* reaction Rh(EtCp)(chd)* → Rh(cyclo[CH2CHCHCHCHCH])(EtCp)* + H* on Rh(111) precovered with 7.6 O per nm², 1.57 nm² cell, chd: 1,3-cyclohexadiene: harmonic transition-state theory on r²SCAN+rVV10//rev-vdW-DF2 (remark: the same calculation in rev-vdW-DF2 missed its lab check on clean surfaces' barriers; the energy of spin polarization is rev-vdW-DF2's; the layer rearranges into a lower form than its reference; includes a transfer of charge that depends on the cell, and is probably overstated; the layer has a lower arrangement that the search missed; counts from the reactant's rearranged layer; the top may be too high, as its layer is in a higher form than the reactant's; the search may have missed a lower arrangement of the layer; the slab's lower magnetic state isn't used; may be too fast, as any rise to the separated fragments isn't counted) log10 of the forward rate constant in s⁻¹ (200 °C) 11.7, log10 of the forward rate constant in s⁻¹ (300 °C) 11.8, log10 of the forward rate constant in s⁻¹ (400 °C) 11.9
* reaction Ir(hfac)(CO)2* → Ir(hfac)(CO)* + CO* on Ir(211) precovered with 1.1 hfac per nm², 1.82 nm² cell, hfac: hexafluoroacetylacetonate: harmonic transition-state theory on RPBE//rev-vdW-DF2 (remark: may be too fast, as any rise to the separated fragments isn't counted) log10 of the forward rate constant in s⁻¹ (200 °C) 12.6, log10 of the forward rate constant in s⁻¹ (300 °C) 12.6, log10 of the forward rate constant in s⁻¹ (400 °C) 12.7, log10 of the reaction probability per collision from the gas (300 °C, if the layer doesn't block it) 0.0
* reaction Ru(CH2CHCHCH2)(PhEt)* → Ru(CH2CHCHCH)(PhEt)* + H* on Ru(0001) precovered with 0.6 PhEt per nm², 1.59 nm² cell, PhEt: ethylbenzene: harmonic transition-state theory on RPBE//rev-vdW-DF2 (remark: a bond is so stretched that an adsorbate may be little more than its pieces; may be too fast, as any rise to the separated fragments isn't counted) log10 of the forward rate constant in s⁻¹ (200 °C) 7.9, log10 of the forward rate constant in s⁻¹ (300 °C) 8.7, log10 of the forward rate constant in s⁻¹ (400 °C) 9.2
* N2H4* → NH2NH* + H* on Mo(110) precovered with 7.1 CO/nm², simulation cell of 1.12 nm² in the surface plane: harmonic transition-state theory on RPBE//rev-vdW-DF2 log10 of the forward rate constant in s⁻¹ (200 °C) 6.5, log10 of the forward rate constant in s⁻¹ (300 °C) 7.7, log10 of the forward rate constant in s⁻¹ (400 °C) 8.6, log10 of the backward rate constant in s⁻¹ (300 °C, per site at unit coverages) 0.7